compound, system, theory, remark, result
amorphous 1:2:1 indium-gallium-zinc oxide, "Zn atom (bonded to 4 O; 3.31 Å from the defect) at interstitial H (charge -1; as a hydroxyl; nearest metals Zn at 2.3 Å, Ga at 2.4 Å, Zn at 2.9 Å, In at 2.9 Å and Ga at 3.0 Å)", r²SCAN, "not checked against measurements; a learned potential made the glass; metals trap two of the electrons, and in HSE06 such forms are almost never as stable as charge +1; includes a lasting rearrangement of the glass; without the cell's charged background, about 0.2 eV higher per unit of positive charge; with the core hole its sign may differ", initial-state Zn 1s binding-energy shift (relative to its element's mean in the defect-free film) 0.12 eV; initial-state Zn 1s binding-energy shift (relative to the same atom without the defect) 0.01 eV
amorphous InGaZnO4, "Zn atom (neighbours O at 1.89, 2.06, 2.07, 2.07 and 2.31 Å; nearest metal In at 2.98 Å; 3.09 Å from the defect) at interstitial H (charge +1; as a hydroxyl; nearest metals Zn at 2.3 Å, In at 2.5 Å, Zn at 2.6 Å, Ga at 2.6 Å and Zn at 2.8 Å)", r²SCAN, "not checked against measurements; a learned potential made the glass; without the cell's charged background, about 0.2 eV higher per unit of positive charge; with the core hole its sign may differ", initial-state Zn 1s binding-energy shift (relative to its element's mean in the defect-free film) 0.28 eV; initial-state Zn 1s binding-energy shift (relative to the same atom without the defect) 0.27 eV
amorphous In-Zn oxide (In:Zn = 1:3), "Zn atom (bonded to 4 O; 2.90 Å from the defect) at interstitial H (charge +1; as a hydroxyl; nearest metals Zn at 2.4 Å, Zn at 2.4 Å, Zn at 2.5 Å, Zn at 2.9 Å and Zn at 2.9 Å)", r²SCAN, "not checked against measurements; a learned potential made the glass; without the cell's charged background, about 0.2 eV higher per unit of positive charge; with the core hole its sign may differ", initial-state Zn 1s binding-energy shift (relative to its element's mean in the defect-free film) 0.04 eV; initial-state Zn 1s binding-energy shift (relative to the same atom without the defect) 0.03 eV
amorphous In-Ga-Zn oxide (In:Ga:Zn = 1:3:6), "Zn atom (bonded to 4 O; 3.96 Å from the defect) at an O vacancy (charge +2; the missing O was bonded to 1 In, 2 Ga and 1 Zn; nearest metals Zn at 2.3 Å, In at 2.6 Å, Ga at 2.8 Å, Ga at 2.9 Å and Ga at 3.1 Å)", r²SCAN, "not checked against measurements; a learned potential made the glass; without the cell's charged background, about 0.2 eV higher per unit of positive charge; with the core hole its sign may differ", initial-state Zn 1s binding-energy shift (relative to its element's mean in the defect-free film) -0.04 eV; initial-state Zn 1s binding-energy shift (relative to the same atom without the defect) 0.27 eV
amorphous In-Ga-Zn oxide (In:Ga:Zn = 2:1:1), "Zn atom (bonded to 5 O; 3.57 Å from the defect) at interstitial H (charge -1; as H on metal; nearest metals In at 1.8 Å, In at 2.3 Å, Zn at 2.4 Å, Zn at 3.0 Å and Zn at 3.1 Å)", r²SCAN, "not checked against measurements; a learned potential made the glass; usually not the lowest form at this charge; without the cell's charged background, about 0.2 eV higher per unit of positive charge; with the core hole its sign may differ", initial-state Zn 1s binding-energy shift (relative to its element's mean in the defect-free film) -0.06 eV; initial-state Zn 1s binding-energy shift (relative to the same atom without the defect) 0.04 eV
amorphous In-Ga-Zn oxide (In:Ga:Zn = 1:1:4), "Zn atom (bonded to 3 O; to 4 O without the defect; 1.48 Å from the defect) at an O vacancy (charge 0; the missing O was bonded to 4 Zn; nearest metals Zn at 1.5 Å, Zn at 1.8 Å, Zn at 1.9 Å, Zn at 3.2 Å and Zn at 3.3 Å)", r²SCAN, not checked against measurements; a learned potential made the glass; with the core hole its sign may differ, initial-state Zn 1s binding-energy shift (relative to its element's mean in the defect-free film) 0.83 eV; initial-state Zn 1s binding-energy shift (relative to the same atom without the defect) 0.63 eV
amorphous 2:1:2 indium-gallium-zinc oxide, "Zn atom (bonded to 5 O; 3.92 Å from the defect) at an O vacancy holding one H (charge +1; as H on metal; the missing O was bonded to 2 In and 2 Zn; nearest metals In at 2.1 Å, In at 2.3 Å, Zn at 2.5 Å, Zn at 3.1 Å and In at 3.7 Å)", r²SCAN, "not checked against measurements; a learned potential made the glass; without the cell's charged background, about 0.2 eV higher per unit of positive charge; with the core hole its sign may differ", initial-state Zn 1s binding-energy shift (relative to its element's mean in the defect-free film) 0.33 eV; initial-state Zn 1s binding-energy shift (relative to the same atom without the defect) 0.07 eV
amorphous oxide of Ga and Zn in the atomic ratio 1:2, "Zn atom (neighbours O at 1.91, 1.92, 1.95 and 2.12 Å; nearest metal Zn at 2.75 Å), sample 2, generated by quenching, no defect introduced", r²SCAN, not checked against measurements; a learned potential made the glass, initial-state Zn 1s binding-energy shift (relative to its element's mean in the defect-free film) 0.05 eV